BEEF-vdW predicts that V$_2$Pt$_3$ (space group Immm) has a density of states within about 0.2 eV of the Fermi level of 0.904 states/eV per atom.
LDA predicts that V$_2$CrRuN$_4$ (space group P3m1) (-3.6% axial strain in the [1$\bar{1}$00] direction) has a density of states within about 0.2 eV of the Fermi level of 0.605 states/eV per atom.